Calculated properties

- a-InGaZnO (In:Ga:Zn = 3:2:1), O atom (neighbours Ga at 1.85 Å (which has 4 O), Zn at 1.89 Å (4 O), In at 2.17 Å (6 O)), pristine, quenched model 6, 1 eV broadening, energies calibrated against the measured ZnO peak: r2SCAN with half a core hole (remark: not checked against measurements; a learned potential made the glass) cross section at the 1st of 2 maxima in the O K-edge NEXAFS spectrum 1.19 Mb, O K-edge XAS intensity at the top of peak 2 of 2 (as a cross section) 0.64 Mb
- amorphous Ga-Zn mixed oxide with a molar Ga-to-Zn ratio of 1:2, O atom (of a hydroxyl; neighbours Ga at 1.97 Å (which has 4 O), Zn at 1.98 Å (4 O); H at 0.979 Å; 0.98 Å from the defect) at interstitial H (charge +1; as a hydroxyl; nearest metals Zn at 2.3 Å, Ga at 2.4 Å, Ga at 2.8 Å, Zn at 3.0 Å and Zn at 3.1 Å), spectrum broadened by 1 eV, photon energies calibrated using the experimental ZnO peak: r2SCAN with half a core hole (remark: not checked against measurements; a learned potential made the glass; includes a lasting rearrangement of the glass) σ_peak of the O K-edge absorption (single peak) 1.65 Mb
- a-InGaZnO (In:Ga:Zn = 1:3:2), O atom (neighbours Ga at 1.82 Å (which has 4 O), Zn at 2.04 Å (4 O), In at 2.07 Å (5 O)), pristine, quenched model 7, 1 eV broadening, energies calibrated against the measured ZnO peak: r2SCAN with half a core hole (remark: not checked against measurements; a learned potential made the glass) cross section at the 1st of 4 maxima in the O K-edge NEXAFS spectrum 0.80 Mb, O K-edge XAS intensity at the top of peak 2 of 4 (as a cross section) 0.94 Mb, O K-edge absorption cross section at the 3rd of 4 peaks 0.99 Mb, cross section at the 4th of 4 maxima in the O K-edge XANES 0.48 Mb
- amorphous In-Ga oxide (In:Ga = 1:2), O atom (of a hydroxyl; neighbours In at 2.13 Å (which has 6 O), In at 2.19 Å (5 O), In at 2.30 Å (6 O); H at 1.000 Å; 1.0 Å from the defect) at interstitial H (charge +1; as a hydroxyl; nearest metals Ga at 2.5 Å, In at 2.6 Å, In at 2.6 Å, In at 2.9 Å and In at 2.9 Å), 1 eV broadening, energy scale calibrated to ZnO's measured peak: r2SCAN with half a core hole (remark: not checked against measurements; a learned potential made the glass; includes a lasting rearrangement of the glass) cross section at the 1st of 3 maxima in the O K-edge NEXAFS spectrum 0.64 Mb, O K-edge XAS intensity at the top of peak 2 of 3 (as a cross section) 1.24 Mb, O K-edge absorption cross section at the 3rd of 3 peaks 1.29 Mb
- a-InGaZnO (In:Ga:Zn = 1:3:6), O atom (neighbours Ga at 1.87 Å (which has 4 O), Ga at 1.94 Å (4 O), Zn at 2.02 Å (4 O), In at 2.28 Å (6 O)), pristine, quenched model 6, 1 eV broadening, energies calibrated against the measured ZnO peak: r2SCAN with a full core hole (remark: not checked against measurements; a learned potential made the glass) cross section at the 1st of 2 maxima in the O K-edge NEXAFS spectrum 1.03 Mb, O K-edge XAS intensity at the top of peak 2 of 2 (as a cross section) 1.22 Mb
- a-InGaZnO (In:Ga:Zn = 10:1:1), O atom (neighbours Ga at 1.91 Å (which has 5 O), In at 2.07 Å (5 O), In at 2.25 Å (6 O)), pristine, quenched model 6, 1 eV broadening, energies calibrated against the measured ZnO peak: r2SCAN with half a core hole (remark: not checked against measurements; a learned potential made the glass) cross section at the 1st of 3 maxima in the O K-edge NEXAFS spectrum 1.05 Mb, O K-edge XAS intensity at the top of peak 2 of 3 (as a cross section) 0.86 Mb, O K-edge absorption cross section at the 3rd of 3 peaks 0.66 Mb
- amorphous InGaZnO4 of low density (5.53 g/cm³), O atom (neighbours Ga at 1.81 Å (which has 4 O), Ga at 1.86 Å (3 O), In at 2.14 Å (6 O); 3.06 Å from the defect) at an O vacancy (charge 0; the missing O was bonded to 1 Ga and 2 Zn; nearest metals Ga at 1.4 Å, Zn at 1.8 Å, Ga at 2.9 Å, Zn at 3.1 Å and Ga at 3.8 Å), 1 eV broadening, energy scale calibrated to ZnO's measured peak: LAK with a full core hole on r2SCAN geometries (remark: not checked against measurements; a learned potential made the glass) cross section at the 1st of 3 maxima in the O K-edge NEXAFS spectrum 0.65 Mb, O K-edge XAS intensity at the top of peak 2 of 3 (as a cross section) 1.04 Mb, O K-edge absorption cross section at the 3rd of 3 peaks 0.37 Mb
- amorphous Ga-Zn mixed oxide with a molar Ga-to-Zn ratio of 1:1, O atom (neighbours Ga at 1.83 Å (which has 4 O), Ga at 1.83 Å (4 O), Zn at 1.95 Å (4 O)), pristine, quenched model 5, 1 eV broadening, energies calibrated against the measured ZnO peak: LAK with a full core hole on r2SCAN geometries (remark: not checked against measurements; a learned potential made the glass) cross section at the 1st of 2 maxima in the O K-edge NEXAFS spectrum 1.41 Mb, O K-edge XAS intensity at the top of peak 2 of 2 (as a cross section) 0.39 Mb
- amorphous In-Zn mixed oxide with a molar In-to-Zn ratio of 5:1, O atom (neighbours In at 2.18 Å (which has 6 O), In at 2.23 Å (5 O), In at 2.28 Å (6 O), In at 2.29 Å (6 O)), pristine, quenched model 5, 1 eV broadening, energies calibrated against the measured ZnO peak: r2SCAN with half a core hole (remark: not checked against measurements; a learned potential made the glass) cross section at the 1st of 3 maxima in the O K-edge NEXAFS spectrum 1.22 Mb, O K-edge XAS intensity at the top of peak 2 of 3 (as a cross section) 0.89 Mb, O K-edge absorption cross section at the 3rd of 3 peaks 0.45 Mb
- amorphous Ga-Zn oxide (Ga:Zn = 5:1), O atom (neighbours Ga at 1.78 Å (which has 4 O), Ga at 1.79 Å (5 O); 2.93 Å from the defect) at an O vacancy (charge 0; the missing O was bonded to 3 Ga; nearest metals Ga at 1.4 Å, Ga at 1.5 Å, Ga at 2.1 Å, Ga at 3.2 Å and Ga at 3.3 Å), 1 eV broadening, energy scale calibrated to ZnO's measured peak: r2SCAN with a full core hole (remark: not checked against measurements; a learned potential made the glass) cross section at the 1st of 3 maxima in the O K-edge NEXAFS spectrum 0.93 Mb, O K-edge XAS intensity at the top of peak 2 of 3 (as a cross section) 0.79 Mb, O K-edge absorption cross section at the 3rd of 3 peaks 0.43 Mb
- amorphous In-Zn oxide (In:Zn = 1:2), O atom (neighbours Zn at 1.92 Å (which has 3 O), Zn at 1.93 Å (4 O), Zn at 1.97 Å (4 O), Zn at 2.13 Å (5 O); 3.31 Å from the defect) at an O vacancy (charge +2; the missing O was bonded to 1 In and 3 Zn; nearest metals Zn at 2.3 Å, In at 2.4 Å, Zn at 2.8 Å, Zn at 2.9 Å and Zn at 3.0 Å), 1 eV broadening, energy scale calibrated to ZnO's measured peak: r2SCAN with a full core hole (remark: not checked against measurements; a learned potential made the glass) cross section at the 1st of 3 maxima in the O K-edge NEXAFS spectrum 1.00 Mb, O K-edge XAS intensity at the top of peak 2 of 3 (as a cross section) 0.78 Mb, O K-edge absorption cross section at the 3rd of 3 peaks 0.37 Mb
- amorphous In-Ga-Zn oxide (In:Ga:Zn = 1:2:1), O atom (of a hydroxyl; neighbours Ga at 1.93 Å (which has 5 O), Ga at 1.94 Å (4 O); H at 0.970 Å; 0.97 Å from the defect) at interstitial H (charge +1; as a hydroxyl; nearest metals Ga at 2.5 Å, Ga at 2.5 Å, Zn at 2.9 Å, In at 3.0 Å and In at 3.9 Å), 1 eV broadening, energy scale calibrated to ZnO's measured peak: r2SCAN with half a core hole (remark: not checked against measurements; a learned potential made the glass) cross section at the 1st of 2 maxima in the O K-edge NEXAFS spectrum 0.93 Mb, O K-edge XAS intensity at the top of peak 2 of 2 (as a cross section) 1.75 Mb
- a-InGaZnO (In:Ga:Zn = 3:1:1), O atom (neighbours Zn at 2.07 Å (which has 4 O), In at 2.10 Å (5 O), In at 2.27 Å (4 O), In at 2.29 Å (6 O); 1.7 Å from the defect) at an O vacancy (charge +2; the missing O was bonded to 2 In and 2 Zn; nearest metals In at 2.0 Å, In at 2.2 Å, Zn at 2.6 Å, Zn at 2.9 Å and Zn at 3.1 Å), spectrum broadened by 1 eV, photon energies calibrated using the experimental ZnO peak: LAK with a full core hole on r2SCAN geometries (remark: not checked against measurements; a learned potential made the glass; includes a lasting rearrangement of the glass) cross section at the 1st of 4 maxima in the O K-edge NEXAFS spectrum 0.94 Mb, O K-edge XAS intensity at the top of peak 2 of 4 (as a cross section) 0.68 Mb, O K-edge absorption cross section at the 3rd of 4 peaks 0.54 Mb, cross section at the 4th of 4 maxima in the O K-edge XANES 0.46 Mb
- amorphous In-Zn mixed oxide with a molar In-to-Zn ratio of 2:1, O atom (neighbours In at 2.21 Å (which has 5 O), In at 2.29 Å (5 O), In at 2.31 Å (5 O), In at 2.39 Å (5 O); 1.84 Å from the defect) at an O vacancy (charge +2; the missing O was bonded to 4 In and 1 Zn; nearest metals In at 2.3 Å, In at 2.3 Å, Zn at 2.4 Å, In at 2.4 Å and In at 2.5 Å), spectrum broadened by 1 eV, photon energies calibrated using the experimental ZnO peak: r2SCAN with half a core hole (remark: not checked against measurements; a learned potential made the glass) cross section at the 1st of 2 maxima in the O K-edge NEXAFS spectrum 1.19 Mb, O K-edge XAS intensity at the top of peak 2 of 2 (as a cross section) 0.97 Mb
- amorphous In-Ga oxide (In:Ga = 1:5), O atom (neighbours Ga at 1.82 Å (which has 4 O), Ga at 1.97 Å (4 O), In at 2.10 Å (5 O); 2.28 Å from the defect) at an O vacancy (charge +2; the missing O was bonded to 1 In and 2 Ga; nearest metals Ga at 2.2 Å, In at 2.3 Å, Ga at 2.7 Å, Ga at 2.9 Å and Ga at 3.3 Å), 1 eV broadening, energy scale calibrated to ZnO's measured peak: r2SCAN with half a core hole (remark: not checked against measurements; a learned potential made the glass) cross section at the 1st of 2 maxima in the O K-edge NEXAFS spectrum 1.08 Mb, O K-edge XAS intensity at the top of peak 2 of 2 (as a cross section) 1.08 Mb
- amorphous Ga-Zn mixed oxide with a molar Ga-to-Zn ratio of 1:5, O atom (neighbours Ga at 1.87 Å (which has 4 O), Zn at 1.91 Å (3 O), Zn at 2.07 Å (4 O), Zn at 2.10 Å (4 O); 2.84 Å from the defect) at an O vacancy (charge +2; the missing O was bonded to 4 Zn; nearest metals Zn at 1.9 Å, Zn at 2.4 Å, Zn at 2.7 Å, Zn at 2.8 Å and Ga at 3.1 Å), spectrum broadened by 1 eV, photon energies calibrated using the experimental ZnO peak: LAK with a full core hole on r2SCAN geometries (remark: not checked against measurements; a learned potential made the glass; includes a lasting rearrangement of the glass) cross section at the 1st of 2 maxima in the O K-edge NEXAFS spectrum 0.93 Mb, O K-edge XAS intensity at the top of peak 2 of 2 (as a cross section) 1.09 Mb
- a-InGaZnO (In:Ga:Zn = 3:1:2), O atom (neighbours Zn at 1.95 Å (which has 4 O), In at 2.10 Å (5 O), In at 2.17 Å (5 O), Zn at 2.21 Å (5 O)), pristine, quenched model 6, 1 eV broadening, energies calibrated against the measured ZnO peak: r2SCAN with half a core hole (remark: not checked against measurements; a learned potential made the glass) cross section at the 1st of 2 maxima in the O K-edge NEXAFS spectrum 1.30 Mb, O K-edge XAS intensity at the top of peak 2 of 2 (as a cross section) 0.50 Mb
- a-InGaZnO (In:Ga:Zn = 2:3:1), O atom (neighbours Zn at 1.96 Å (which has 4 O), Ga at 2.03 Å (5 O), In at 2.11 Å (6 O), In at 2.33 Å (6 O)), pristine, quenched model 6, 1 eV broadening, energies calibrated against the measured ZnO peak: r2SCAN with half a core hole (remark: not checked against measurements; a learned potential made the glass) cross section at the 1st of 4 maxima in the O K-edge NEXAFS spectrum 1.06 Mb, O K-edge XAS intensity at the top of peak 2 of 4 (as a cross section) 0.84 Mb, O K-edge absorption cross section at the 3rd of 4 peaks 0.84 Mb, cross section at the 4th of 4 maxima in the O K-edge XANES 0.40 Mb
- a-InGaZnO (In:Ga:Zn = 2:1:1), O atom (neighbours Ga at 1.83 Å (which has 4 O), Zn at 1.94 Å (4 O), In at 2.11 Å (5 O); 3.02 Å from the defect) at an O vacancy (charge +2; the missing O was bonded to 1 In, 2 Ga and 1 Zn; nearest metals Ga at 2.1 Å, Ga at 2.3 Å, In at 2.7 Å, Ga at 3.0 Å and Zn at 3.0 Å), spectrum broadened by 1 eV, photon energies calibrated using the experimental ZnO peak: r2SCAN with a full core hole (remark: not checked against measurements; a learned potential made the glass; includes a lasting rearrangement of the glass) cross section at the 1st of 3 maxima in the O K-edge NEXAFS spectrum 0.93 Mb, O K-edge XAS intensity at the top of peak 2 of 3 (as a cross section) 0.88 Mb, O K-edge absorption cross section at the 3rd of 3 peaks 0.39 Mb
- amorphous Ga-Zn oxide (Ga:Zn = 2:1), O atom (neighbours Ga at 1.88 Å (which has 4 O), Ga at 1.90 Å (4 O), Ga at 1.92 Å (5 O)), defect-free, quenched sample 6, 1 eV broadening, energy scale calibrated to ZnO's measured peak: r2SCAN with a full core hole (remark: not checked against measurements; a learned potential made the glass) cross section at the 1st of 2 maxima in the O K-edge NEXAFS spectrum 1.24 Mb, O K-edge XAS intensity at the top of peak 2 of 2 (as a cross section) 0.72 Mb
- a-InGaZnO (In:Ga:Zn = 5:1:6), O atom (neighbours In at 2.16 Å (which has 5 O), In at 2.16 Å (5 O), In at 2.26 Å (5 O), In at 2.27 Å (6 O); 2.71 Å from the defect) at an O vacancy (charge +2; the missing O was bonded to 3 In; nearest metals In at 2.1 Å, In at 2.3 Å, In at 2.4 Å, In at 3.0 Å and In at 3.2 Å), spectrum broadened by 1 eV, photon energies calibrated using the experimental ZnO peak: r2SCAN with half a core hole (remark: not checked against measurements; a learned potential made the glass) cross section at the 1st of 2 maxima in the O K-edge NEXAFS spectrum 0.94 Mb, O K-edge XAS intensity at the top of peak 2 of 2 (as a cross section) 1.26 Mb
- amorphous Ga2O3, O atom (neighbours Ga at 1.85 Å (which has 4 O), Ga at 1.88 Å (4 O), Ga at 1.92 Å (5 O)), defect-free, quenched sample 8, 1 eV broadening, energy scale calibrated to ZnO's measured peak: LAK with a full core hole on r2SCAN geometries (remark: not checked against measurements; a learned potential made the glass) cross section at the 1st of 4 maxima in the O K-edge NEXAFS spectrum 1.09 Mb, O K-edge XAS intensity at the top of peak 2 of 4 (as a cross section) 1.11 Mb, O K-edge absorption cross section at the 3rd of 4 peaks 1.03 Mb, cross section at the 4th of 4 maxima in the O K-edge XANES 0.32 Mb
- amorphous In-Ga mixed oxide with a molar In-to-Ga ratio of 2:1, O atom (neighbours Ga at 1.91 Å (which has 4 O), In at 2.12 Å (5 O), In at 2.21 Å (5 O), In at 2.31 Å (6 O); 2.32 Å from the defect) at an O vacancy (charge 0; the missing O was bonded to 4 In; nearest metals In at 1.7 Å, In at 1.9 Å, In at 2.3 Å, In at 2.4 Å and Ga at 3.5 Å), spectrum broadened by 1 eV, photon energies calibrated using the experimental ZnO peak: LAK with a full core hole on r2SCAN geometries (remark: not checked against measurements; a learned potential made the glass; it may ionize in a larger cell) cross section at the 1st of 3 maxima in the O K-edge NEXAFS spectrum 0.95 Mb, O K-edge XAS intensity at the top of peak 2 of 3 (as a cross section) 0.66 Mb, O K-edge absorption cross section at the 3rd of 3 peaks 0.74 Mb
- amorphous In-Zn oxide (In:Zn = 1:5), O atom (of a hydroxyl; neighbours Zn at 1.97 Å (which has 4 O), Zn at 2.09 Å (4 O), Zn at 2.22 Å (5 O); H at 0.993 Å; 0.99 Å from the defect) at interstitial H (charge +1; as a hydroxyl; nearest metals Zn at 2.3 Å, Zn at 2.4 Å, Zn at 2.5 Å, Zn at 2.5 Å and Zn at 2.8 Å), 1 eV broadening, energy scale calibrated to ZnO's measured peak: LAK with a full core hole on r2SCAN geometries (remark: not checked against measurements; a learned potential made the glass) σ_peak of the O K-edge absorption (single peak) 1.38 Mb